compound	space group	theory	remark	E_form [eV atom⁻¹]
AsK2PRb4	C2/m, monoclinic	SG4	-	-0.17
Ta11W	Cmmm, orthorhombic	DFT-HSE06	doubtful: it includes the strain energy of another functional's geometry	-0.02
hexagonal GaO3Y	P63cm, hexagonal	SevenNet-0 (machine-learned potential)	-	-2.76
AgCd2GaSe4	I-42m, tetragonal	DFT-r2SCAN	-	-0.65
AuPSr	P-6m2, hexagonal	MACE-MPA-0 (machine-learned potential)	-	-0.91
Al5S6	C2/m, monoclinic	PET-MAD-S 1.6 (machine-learned potential)	-	-0.93
Al2GaP3	Cmc21, orthorhombic	optB86b-vdW	doubtful: it includes the strain energy of another functional's geometry	-0.57
Cu4Se7Si2TeZn2	P1, triclinic	PET-OMAD-S (machine-learned potential)	-	-0.34